## SiGe₂P₄ [P2₁/m]
r²SCAN results
remark: doubtful: it includes the strain energy of another functional's geometry
ΔH_mix relative to Si₃P₄ (P63/m) and Ge₃P₄ (P63/m): 5.985 meV/atom

## ordered Si₀.₅Ge₂.₅P₄ [Pm]
r²SCAN results
remark: doubtful: it includes the strain energy of another functional's geometry
ΔH_mix relative to Si₃P₄ (P63/m) and Ge₃P₄ (P63/m): 3.476 meV/atom